rhombohedral MgNi4P2 (space group R-3m, #166) was studied in LDA (remark: doubtful: it includes the strain energy of another functional's geometry), where its formation enthalpy equals -0.47 eV/atom.

monoclinic Na2HOBr (space group P2_1/m, #11) was studied in r2SCAN+D4, where its formation enthalpy equals -1.65 eV/atom.

orthorhombic ordered CdS0.5Se0.5 (space group Pmmn, #59) was studied in HSE (remark: doubtful: it includes the strain energy of another functional's geometry), where its formation enthalpy equals -0.63 eV/atom.

Within PET-OMat-S (machine-learned potential), tetragonal Ti2TaMn3 (space group P4/mmm, #123) is found to have a formation enthalpy of -0.29 eV/atom.

hexagonal Ti4C2SbP (space group P-6m2, #187) was studied in HSE (remark: doubtful: it includes the strain energy of another functional's geometry), where its formation enthalpy equals -0.99 eV/atom.

rhombohedral ordered Cs0.25Rb0.75Au (space group R-3m, #166) was studied in r²SCAN, where its formation enthalpy equals -0.32 eV/atom.

Within r2SCAN+D3(BJ)-ATM, FrVTe2 (space group C2/c) (remark: doubtful: it includes the strain energy of another functional's geometry) is found to have a formation enthalpy of -0.79 eV/atom.

Within GGA-PBEsol, rhombohedral CoRh2Se3S (space group R-3m, #166) is found to have a formation enthalpy of -0.42 eV/atom.

Nb3Si2 (space group P4/mbm) was studied in HSE (remark: doubtful: it includes the strain energy of another functional's geometry), where its formation enthalpy equals -0.78 eV/atom.

monoclinic K2CdGeSe2S2 (space group C2, #5) was studied in PET-OMat-S (machine-learned potential), where its formation enthalpy equals -0.83 eV/atom.

Within HSE, orthorhombic Pb3ZnSTeSe2 (space group Amm2, #38) (remark: doubtful: it relaxed to a cell whose proportions differ from the given one's by over 8%) is found to have a formation enthalpy of -0.50 eV/atom.

cubic Sc3TiN4 (space group Pm-3m, #221) was studied in PET-OMat-S (machine-learned potential), where its formation enthalpy equals -1.90 eV/atom.

tetragonal Sc3Ru2Cu (space group P4/mmm, #123) was studied in r²SCAN, where its formation enthalpy equals -0.55 eV/atom.

Within GGA-PBEsol, Mg3ZnIn4As4Se4 (space group R3m) is found to have a formation enthalpy of -0.58 eV/atom.

Within r²SCAN, rhombohedral BaSrPtZn (space group R3m, #160) is found to have a formation enthalpy of -0.63 eV/atom.

monoclinic Y2Ag2MgGa2 (space group C2/m, #12) was studied in PET-MAD-S 1.6 (machine-learned potential), where its formation enthalpy equals -0.46 eV/atom.